DFT results

r²SCAN with HSE06 band edges predicts that a vanadium substitutional on tantalum in monoclinic O₉Ta₂Te₂ in P2₁/c (Wyckoff 4e, x = 0.37, y = 0.0, z = 0.6) (remark: further charges may be stable) has a (-1/-2) defect level above the top of the valence band of 3.33 eV, a (-1/-2) defect level below the bottom of the conduction band of 1.34 eV, a (-2/-4) defect level above the top of the valence band of 4.38 eV and a (-2/-4) defect level below the bottom of the conduction band of 0.29 eV.
r²SCAN with HSE06 band edges predicts that the Sr_Rh defect in tetragonal O₆RhSr₂Ta in I4/m (Δμ at the growth limit of lowest defect ΔHf) (remark: further charges may be stable) has a charge-state -1 formation energy (EF at the VB maximum) of 3.00 eV.
HSE06 gives the Ta_In defect in rhombohedral GaInO₄Zn in R3m (remark: further charges may be stable) a (+2/+1) defect level above the top of the valence band of 2.92 eV, a (+2/+1) defect level below the bottom of the conduction band of 0.11 eV, a (+1/0) defect level above the top of the valence band of 3.00 eV and a (+1/0) defect level below the bottom of the conduction band of 0.03 eV.
r2SCAN gives tetragonal CaCu₄Si₄Y(001) in P4/mmm (terminated by half a plane of Ca over Si) a WF of 2.82 eV.
RPA+ on HSE06's orbitals predicts that Hfᵢ migration in zincblende SZn (q=+4) (remark: In r2SCAN a form with the displaced host atom further from the guest, or the host further rearranged, lies up to 0.3 eV below the lowest compact form; this method missed its lab check) has an Em (3D) of 0.83 eV.
r2SCAN predicts that a random alloy of RuSi0.733Al0.267 in Pm-3m has an average ruthenium–silicon nearest-neighbour (NN) separation of 2.52 Å and an average ruthenium–aluminum nearest-neighbour (NN) separation of 2.56 Å.
r²SCAN with HSE06 band edges predicts that Zr on Lu's site in Lu6WO12 in R-3 (remark: further charges may be stable) has a ZPL position for hole capture by a center of charge 0 of 3.22 eV, a Franck-Condon shift dFC for capture of a hole by a center of charge 0 of 0.94 eV, an average phonon energy for hole capture in charge state 0 of 69 meV, a lower bound on the Huang–Rhys factor S for hole capture in charge state 0 of 13.7, a crossing-point barrier for nonradiative multiphonon hole capture by the center in charge state 0 of 1.37 eV and a photoluminescence peak energy for radiative recombination of a valence-band hole with the defect in charge state 0 of 2.27 eV.
r²SCAN+rVV10 with HSE06 band edges gives Cu on Sn's site in Cu2HgSnTe4 in I-42m (remark: further charges may be stable) a (0/-1) defect level above the top of the valence band of 0.03 eV, a (0/-1) defect level below the bottom of the conduction band of 0.36 eV, a (-1/-2) defect level above the top of the valence band of 0.32 eV and a (-1/-2) defect level below the bottom of the conduction band of 0.07 eV.
r²SCAN with HSE06 band edges predicts that Nb on Mo's site in wolframite-type MgMoO4 in P2/c has a (0/-1) defect level above the top of the valence band of 1.15 eV and a (0/-1) defect level below the bottom of the conduction band of 2.79 eV.
r²SCAN with HSE06 band edges gives the Mg_Cu defect in orthorhombic CuKSe₃Zr in Cmcm (Δμ at the growth limit of lowest defect ΔHf) a charge-state +1 formation energy (EF at the VB maximum) of -0.27 eV and a charge-state 0 formation energy (EF at the VB maximum) of 0.74 eV.
HSE06 gives interstitial H in SrLaAgSe2S in Cmcm a (+1/-1) defect level above the top of the valence band of 1.45 eV and a (+1/-1) defect level below the bottom of the conduction band of 0.86 eV.
HSE06 gives orthorhombic KPS₄Sr(100) in Pnma (terminated by K over S, from the bulk band edges) an EA of 1.32 eV.
r²SCAN+rVV10 with HSE06 band edges gives Sb on Ge's site in CuInGeSe4 in I-4 a luminescence band width at 300 K for capture of a hole by the defect with charge -1 of 0.29 eV.
r²SCAN+rVV10 with HSE06 band edges gives the Sb_Se defect in monoclinic BaSe₂ in C2/c (Δμ at the growth limit of lowest defect ΔHf) an E_form (EF at midgap) of 2.16 eV.
r²SCAN+rVV10 predicts that a neutral Se vacancy in GeSe2 in Ibam (Se-rich) has an energy of formation with atoms fixed at their unrelaxed positions of 2.50 eV and a change in net magnetic moment of 0.0 μB.
r2SCAN gives monoclinic C₂DyKO₆(111̄) in C2/c (terminated by O (out of CO₂) over CO (out of CO₂) and K) (remark: 4f levels left out) an energy of filled surface states above the top of the valence band of 0.92 eV and a mean of the two principal surface stresses (tension positive) of 0.4 N/m.
r2SCAN predicts that AlN₂Ti₃ MAX phase(101̄0) (terminated by 0.5 Al (out of AlTi) over Ti (out of TiN), N (out of TiN), Al₀.₅Ti (out of AlTi) and TiN) has an outward displacement of the outermost Al atoms relative to the slab centre of -0.25 Å.
r2SCAN predicts that the (01-11) surface of Ba3Hf2TiO9 in P-3m1 (ending in Ba3O3 over Hf2TiO6 and, on the other side, ending in Hf2TiO6 over Ba3O3) has a mean surface energy γ of 1.19 J/m2, an energy of filled surface states above the top of the valence band of 1.01 eV and a tensile surface stress averaged over both faces and all in-plane directions of 2.1 N/m.
r²SCAN+rVV10 predicts that tetragonal AgInTe₄Zn₂(101) in I4̄2m (terminated by half a plane of Ag over Te, from the bulk band edges) has an ionization potential of 5.23 eV.
r²SCAN+U gives a neutral Mn vacancy in CaMn(CO3)2 in R-3 (Mn-rich) a formation energy of 5.32 eV.
r²SCAN with HSE06 band edges predicts that the Cl_O defect in celestine (O₄SSr) in Pnma (Wyck. 4c, x/a = 0.2, y/b = 0.25, z/c = 0.54) has a PL FWHM (300 K, electron capture, initial charge 0) of 0.96 eV.
r²SCAN with HSE06 band edges gives the Nd_Hf defect in tetragonal HfO₄Si in I4₁/amd (Δμ at the growth limit of lowest defect ΔHf) (remark: further charges may be stable) an E_form (EF at midgap) of 0.22 eV.
r²SCAN with HSE06 band edges predicts that a vanadium substitutional on tin in hexagonal CuEr₃S₇Sn in P6₃ has a PL FWHM (300 K, electron capture, initial charge 0) of 0.37 eV.
HSE06 predicts that the (Al_Ga–F_N) defect complex in wurtzite GaN in P6₃mc has a binding energy for Fermi energy at the valence band edge (isolated defects minus complex) of 0.02 eV, a binding energy for Fermi energy at mid-gap (isolated defects minus complex) of 0.02 eV, a binding energy for Fermi energy at the conduction band edge (isolated defects minus complex) of 0.26 eV and a binding energy for neutral pair from neutral constituents (isolated defects minus complex) of 0.26 eV.
r²SCAN+rVV10 gives tetragonal Ba₃S₄Sr(110) in P4/mmm (terminated by Ba3S4Sr over Ba3S4Sr) an energy of filled surface states above the top of the valence band of 0.19 eV and a mean of the two principal surface stresses (tension positive) of 0.8 N/m.
HSE06 predicts that tetragonal Ba₄Hf₃S₁₀(001) in I4/mmm (terminated by S over Ba, from the bulk band edges) has an EA of 3.28 eV.
r2SCAN gives CsCl-type GaNi(111) (terminated by half a plane of Ga over Ni) a mean of the two principal surface stresses (tension positive) of 1.9 N/m.
r2SCAN predicts that the neutral V_Ag defect in monoclinic Ag₆AuSn₂ in C2/c (Wyckoff site 8f, x = 0.04, y = 0.13, z = 0.46, Ag-rich chemical potential) has a formation energy of 0.19 eV.
r2SCAN predicts that the (100) surface of AlTa2O6 in P42/mnm (ending in O over 2 O) has a theoretical forbidden gap width at the crystal surface of 0.72 eV.
HSE06 predicts that diffusion of the C_O-V_O complex in α-quartz GeO₂ (q=-2) has a migration barrier along [0 0 1] of 3.01 eV and a highest transition state energy for dopant hopping of 2.69 eV.
r²SCAN with HSE06 band edges predicts that the Si_Ga defect in trigonal BaGaHSn in P3m1 has a (+1/0) defect level above the top of the valence band of 0.82 eV and a (+1/0) defect level below the bottom of the conduction band of 0.00 eV.
r2SCAN gives the (112) surface of η-Mn3N2 in I4/mmm (ending in MnN over Mn) an outward displacement of the outermost N atoms relative to the slab centre of -0.07 Å and an outward displacement of the outermost Mn atoms relative to the slab centre of -0.04 Å.